First-principles data

formula, symmetry, method, result, observed
Al₃Ni₂Ce, #191, r²SCAN+D3, site-resolved spin magnetic moment of Ce 0.53 μ_B, -
tetragonal CeC2, I4/mmm, OFR2, site-resolved spin magnetic moment of Ce 0.00 μ_B, "ordered moment 1.74 μB (tetragonal, for Ce, 4.2 K)"
CeMoO4Cl, Pc, PBE+D3, site-resolved spin magnetic moment of Ce 0.69 μ_B; site-resolved spin magnetic moment of Mo 0.02 μ_B, -
CeCo3B2, P6/mmm, BEEF-vdW, site-resolved spin magnetic moment of Ce 0.00 μ_B; site-resolved spin magnetic moment of Co 0.00 μ_B, -